DFT results

VW (Pm-3m) by r2SCAN -> K0 259 GPa